MACE-MPA-0 (machine-learned potential) predicts that Y3LaO in P4/mmm (remark: doubtful: the cell and its end members may not have kept one structure) has an alloy formation enthalpy from the Pm-3m parent compounds La4O and Y4O of -25.60 meV atom⁻¹.